Formula; Space group; Case; Theory; Remark; A_iso(²⁵Mg) [MHz]; b(²⁵Mg) = (A∥ − a)/2 [MHz]
magnesium oxide; Fm-3m, #225; mercury atom occupying a magnesium lattice site, charge +2, spin 1, about Oh symmetry, nucleus: Mg with 6 O at 2.05 to 2.16 Å, 3.05 Å from the atom with the most spin, mean of 12 alike; hybrid DFT (HSE06); the isotropic part lacks core polarization; 0.55; -0.06